Q: What does r²SCAN on HSE06 geometries give for an interstitial copper atom in low quartz (silicon dioxide) (charge 0, spin 1/2, about C2 symmetry, nucleus: O with 2 Si at 1.62 Å, 4.57 Å from the atom with the most spin, mean of 2 alike) (remark: this charge is never the stable one)?
A: The ¹⁷O quadrupole coupling constant is -4.71 MHz and the Voronoi atomic spin population ρ is 0.007 electrons.

Task: estimate the r²SCAN on HSE06 geometries result for an interstitial hydrogen atom complexed with an interstitial hydrogen atom in monoclinic hafnia (charge -1, spin 1/2, about Ci symmetry, nucleus: O with 4 Hf at 2.13 to 2.28 Å, 2.73 Å from the atom with the most spin, mean of 2 alike) (remark: this charge is never the stable one).
Answer: ¹⁷O quadrupole coupling constant 0.72 MHz and Voronoi atomic spin population ρ 0.023 electrons

Q: What does r²SCAN on HSE06 geometries give for a vacancy of O in alpha-Al2O3 (R-3c) (charge +1, spin 1/2, about C2 symmetry, nucleus: O with 4 Al at 1.84 to 1.98 Å, 1.84 Å from the atom with the most spin, mean of 2 alike)?
A: The ¹⁷O quadrupole coupling constant is 2.13 MHz and the Voronoi atomic spin population ρ is 0.019 electrons.